First-principles data

CuAl3 (P63/mmc)
functional: LDA
volume: 15.2 Å³ per atom